Computed values

crystal & space group & functional & result \\
\hline
Cu$_{2}$Ag$_{3}$Au$_{8}$ & P2/m, #10 & DFT-r2SCAN & interband ε2 (0.5 eV) 129; interband ε2 (0.75 eV) 53; interband ε2 (1 eV) 24; interband ε2 (1.25 eV) 12; interband ε2 (1.5 eV) 7.1; interband ε2 (2 eV) 5.2 \\
RuSb$_{2}$Te & Immm, #71 & r²SCAN+rVV10 & interband ε2 (0.5 eV) 3.5; interband ε2 (0.75 eV) 6.9; interband ε2 (1 eV) 11; interband ε2 (1.25 eV) 8.3; interband ε2 (1.5 eV) 12; interband ε2 (2 eV) 17 \\
Ca$_{2}$NiCu$_{2}$ & Immm, #71 & DFT-r2SCAN & interband ε2 (0.5 eV) 46; interband ε2 (0.75 eV) 25; interband ε2 (1 eV) 24; interband ε2 (1.25 eV) 22; interband ε2 (1.5 eV) 18; interband ε2 (2 eV) 12 \\
Hf3Ni2RhGa3 & P-62m & DFT-r2SCAN & interband ε2 (0.5 eV) 26; interband ε2 (0.75 eV) 30; interband ε2 (1 eV) 23; interband ε2 (1.25 eV) 11; interband ε2 (1.5 eV) 18; interband ε2 (2 eV) 19 \\
K$_{3}$Hg$_{4}$ & Immm, #71 & DFT-r2SCAN & interband ε2 (0.5 eV) 36; interband ε2 (0.75 eV) 12; interband ε2 (1 eV) 7.2; interband ε2 (1.25 eV) 4.6; interband ε2 (1.5 eV) 4.5; interband ε2 (2 eV) 1.7 \\
Ca$_{2}$Zn$_{3}$Ga & Fmmm, #69 & DFT-r2SCAN & interband ε2 (0.5 eV) 64; interband ε2 (0.75 eV) 30; interband ε2 (1 eV) 32; interband ε2 (1.25 eV) 32; interband ε2 (1.5 eV) 24; interband ε2 (2 eV) 9.0 \\
Y$_{2}$Au$_{3}$InAl$_{4}$ & P-4m2, #115 & DFT-r2SCAN & interband ε2 (0.5 eV) 62; interband ε2 (0.75 eV) 37; interband ε2 (1 eV) 23; interband ε2 (1.25 eV) 16; interband ε2 (1.5 eV) 13; interband ε2 (2 eV) 15 \\
Mg$_{6}$CrVO$_{8}$ & P4/mmm, #123 & r²SCAN+U & interband ε2 (0.5 eV) 2.4; interband ε2 (0.75 eV) 2.7; interband ε2 (1 eV) 0.95; interband ε2 (1.25 eV) 0.28; interband ε2 (1.5 eV) 0.06; interband ε2 (2 eV) 0.13 \\
PrNiGe & Pnma & DFT-r2SCAN & interband ε2 (3 eV) 15; interband ε2 (5 eV) 9.7 \\
Fe$_{2}$Si & Cmcm, #63 & DFT-r2SCAN & interband ε2 (0.5 eV) 54; interband ε2 (0.75 eV) 31; interband ε2 (1 eV) 25; interband ε2 (1.25 eV) 22; interband ε2 (1.5 eV) 20; interband ε2 (2 eV) 16 \\
Mg$_{2}$ZrPt$_{3}$ & P-3m1, #164 & DFT-r2SCAN & interband ε2 (3 eV) 8.3; interband ε2 (5 eV) 8.6 \\
YRh2Ga5 & Immm & DFT-r2SCAN & interband ε2 (0.5 eV) 60; interband ε2 (0.75 eV) 37; interband ε2 (1 eV) 35; interband ε2 (1.25 eV) 28; interband ε2 (1.5 eV) 24; interband ε2 (2 eV) 18 \\
Chevrel-phase Mo$_{3}$S$_{4}$ & - & DFT-r2SCAN & interband ε2 (0.5 eV) 27; interband ε2 (0.75 eV) 17; interband ε2 (1 eV) 12; interband ε2 (1.25 eV) 7.9; interband ε2 (1.5 eV) 10; interband ε2 (2 eV) 13 \\
Ba$_{2}$SrLaO$_{4}$ & P2/m, #10 & DFT-r2SCAN & interband ε2 (0.5 eV) 0.15; interband ε2 (0.75 eV) 1.7; interband ε2 (1 eV) 0.40; interband ε2 (1.25 eV) 0.34; interband ε2 (1.5 eV) 0.65; interband ε2 (2 eV) 0.65 \\
In$_{6}$Ga$_{2}$Sn & C2/m, #12 & DFT-r2SCAN & interband ε2 (3 eV) 5.4; interband ε2 (5 eV) 1.2 \\
La$_{3}$Cu$_{2}$Ge$_{3}$ & Cmcm, #63 & DFT-r2SCAN & interband ε2 (3 eV) 13; interband ε2 (5 eV) 8.8 \\
BaMg$_{3}$Zn$_{2}$ & C2/m, #12 & DFT-r2SCAN & interband ε2 (3 eV) 7.4; interband ε2 (5 eV) 2.3 \\
RhHfTe$_{4}$ & P2/m, #10 & r²SCAN+rVV10 & interband ε2 (3 eV) 10; interband ε2 (5 eV) 7.9 \\
Ca2Au3ZnSi4 & P-4m2 & DFT-r2SCAN & interband ε2 (0.5 eV) 72; interband ε2 (0.75 eV) 40; interband ε2 (1 eV) 21; interband ε2 (1.25 eV) 14; interband ε2 (1.5 eV) 13; interband ε2 (2 eV) 12 \\
Y$_{2}$Ta$_{2}$C$_{3}$ & C2/m, #12 & DFT-r2SCAN & interband ε2 (0.5 eV) 13; interband ε2 (0.75 eV) 19; interband ε2 (1 eV) 23; interband ε2 (1.25 eV) 21; interband ε2 (1.5 eV) 18; interband ε2 (2 eV) 14 \\
Y3Rh2PdSn3 & P-62m & DFT-r2SCAN & interband ε2 (0.5 eV) 25; interband ε2 (0.75 eV) 9.4; interband ε2 (1 eV) 19; interband ε2 (1.25 eV) 29; interband ε2 (1.5 eV) 25; interband ε2 (2 eV) 19 \\
Y$_{2}$Fe$_{3}$Ni & R-3m, #166 & DFT-r2SCAN & interband ε2 (3 eV) 13; interband ε2 (5 eV) 6.7 \\
Sr$_{3}$Ni$_{4}$Sb$_{4}$ & I-43m, #217 & DFT-r2SCAN & interband ε2 (0.5 eV) 61; interband ε2 (0.75 eV) 30; interband ε2 (1 eV) 25; interband ε2 (1.25 eV) 16; interband ε2 (1.5 eV) 12; interband ε2 (2 eV) 11 \\
Hf$_{3}$ZrN & Pm-3m, #221 & DFT-r2SCAN & interband ε2 (0.5 eV) 40; interband ε2 (0.75 eV) 30; interband ε2 (1 eV) 25; interband ε2 (1.25 eV) 29; interband ε2 (1.5 eV) 30; interband ε2 (2 eV) 19 \\
SrPt$_{2}$Au$_{10}$ & Fmmm, #69 & DFT-r2SCAN & interband ε2 (3 eV) 11; interband ε2 (5 eV) 5.6 \\
D023 MnPd3 & I4/mmm & DFT-r2SCAN & interband ε2 (3 eV) 15; interband ε2 (5 eV) 5.2 \\
HfFeSi$_{2}$ & Pnma, #62 & DFT-r2SCAN & interband ε2 (3 eV) 18; interband ε2 (5 eV) 15 \\
Ti2NiIrCu2Ga2 & P-4m2 & DFT-r2SCAN & interband ε2 (0.5 eV) 18; interband ε2 (0.75 eV) 19; interband ε2 (1 eV) 30; interband ε2 (1.25 eV) 24; interband ε2 (1.5 eV) 21; interband ε2 (2 eV) 22 \\
Zr$_{6}$Co$_{2}$Rh & Immm, #71 & DFT-r2SCAN & interband ε2 (0.5 eV) 65; interband ε2 (0.75 eV) 57; interband ε2 (1 eV) 45; interband ε2 (1.25 eV) 41; interband ε2 (1.5 eV) 35; interband ε2 (2 eV) 26 \\
Sc4AuZn3 & P4/mmm & DFT-r2SCAN & interband ε2 (3 eV) 10; interband ε2 (5 eV) 7.3 \\
HfNbCN & R3m & DFT-r2SCAN & interband ε2 (0.5 eV) 45; interband ε2 (0.75 eV) 24; interband ε2 (1 eV) 8.8; interband ε2 (1.25 eV) 4.5; interband ε2 (1.5 eV) 15; interband ε2 (2 eV) 12 \\
Y$_{2}$ZrIr$_{2}$In$_{3}$ & Amm2, #38 & DFT-r2SCAN & interband ε2 (3 eV) 14; interband ε2 (5 eV) 8.1 \\